Simulation summary

Crystal & Space group & Method & Remark & Formation energy per atom [eV per atom] \\
\hline
SnSi5 & Imm2 & r2SCAN & - & 0.1 \\
Li2MgSnSe4 & P2/m & vdW-DF2 & - & -1.0 \\
Au2AsPO8 & C2 & AM05 & doubtful: it relaxed to a cell whose proportions differ from the given one's by over 8% & -0.8 \\
ScGa4AlSb6 & P3m1 & r2SCAN & - & -0.3 \\